Computed values

Calculations on Zn2Al2Te5 (space group P-3m1) with PBEsol+D3 yield a density of states within about 0.2 eV of the Fermi energy of 0.196 states/eV per atom.
Calculations on TiZnAl (space group P63/mmc) (-2% uniaxial strain along [1-100]) with MS1 (remark: doubtful) yield a density of states within about 0.2 eV of the Fermi energy of 0.481 states/eV per atom.
Calculations on Zr2S3Se (space group Fmm2) (at 4 GPa) with rVV10 yield a density of states within about 0.2 eV of the Fermi energy of 0.452 states/eV per atom.
With AM05+SOC, we obtain for Mn2Al (space group P-62m) a density of states within about 0.2 eV of the Fermi energy of 1.406 states/eV per atom, a largest local magnetic moment (spin contribution) of 1.402 Bohr magnetons and a largest orbital moment magnitude on any atom of 0.011 Bohr magnetons.
With HSEsol, we obtain for SrMnAs (space group P4/nmm) (at 4.5 gigapascals) (remark: doubtful: it relaxed to a cell whose proportions differ from the given one's by over 8%) a density of states within about 0.2 eV of the Fermi energy of 0.254 states/eV per atom, a spin polarization near the Fermi level of -94.21 %, a modulus of rigidity (Hill average) of 42.98 GPa, a VRH Young's modulus of 105.6 GPa, a C11 of 133.3 GPa and a C12 of 44.12 GPa.
Calculations on BaMn2Sn2 (space group I4/mmm) with HSEsol yield a density of states within about 0.2 eV of the Fermi energy of 0.127 states/eV per atom and a largest local magnetic moment (spin contribution) of 4.299 Bohr magnetons.
With DFT (PBEsol), we obtain for URhGa5 (space group P4/mmm) ([100] axis strained uniaxially by +0.8%) a density of states within about 0.2 eV of the Fermi energy of 0.628 states/eV per atom, an energy relative to the unstrained structure of 0.703 meV/atom and a stress along the uniaxial loading direction (positive for tension) of 1.585 GPa.
Calculations on Zr4RuRh (space group P4/mmm) with hybrid DFT (HSE06) yield a density of states within about 0.2 eV of the Fermi energy of 0.569 states/eV per atom.
With hybrid DFT (HSE06), we obtain for Y4AlAs5 (space group I4/m) a density of states within about 0.2 eV of the Fermi energy of 0.036 states/eV per atom.
Calculations on CaAgGa6 (space group P4/mmm) (at 5 gigapascals) with BEEF-vdW yield a density of states within about 0.2 eV of the Fermi energy of 0.281 states/eV per atom.
With DFT (r2SCAN), we obtain for TlMnF6 (space group R-3) a density of states within about 0.2 eV of the Fermi energy of 0.197 states/eV per atom, a spin polarization near the Fermi level of -1.58 %, a modulus of rigidity (Hill average) of 14.00 GPa, a VRH Young's modulus of 29.91 GPa, a C11 of 27.27 GPa and a C12 of -9.49 GPa.
With r²SCAN+SOC, we obtain for Mo4IrRhCu2 (space group P4/mmm) (-1.5% biaxial strain in the (001) plane) a density of states within about 0.2 eV of the Fermi energy of 0.939 states/eV per atom.
Calculations on Li3GaTe4 (space group I-42m) with DFT (PBEsol) yield a density of states within about 0.2 eV of the Fermi energy of 0.423 states/eV per atom.
Calculations on V2InO6 (space group C2/m) (+1.5% equibiaxial strain in (001)) with DFT (PBEsol) yield a density of states within about 0.2 eV of the Fermi energy of 0.380 states/eV per atom, a spin polarization near the Fermi level of 89.99 %, a largest local magnetic moment (spin contribution) of 0.504 Bohr magnetons, an energy relative to the unstrained structure of 4.419 meV/atom and an average in-plane stress (σxx + σyy)/2 (tensile > 0) of 4.325 GPa.
Calculations on Co3Pd (space group P63/mmc) (ferromagnetic) with DFT (r2SCAN) yield a density of states within about 0.2 eV of the Fermi energy of 0.537 states/eV per atom, a spin polarization near the Fermi level of -51.39 % and a largest local magnetic moment (spin contribution) of 1.979 Bohr magnetons.
With rVV10, we obtain for IrPtSi2 (space group Pmc21) a density of states within about 0.2 eV of the Fermi energy of 0.156 states/eV per atom.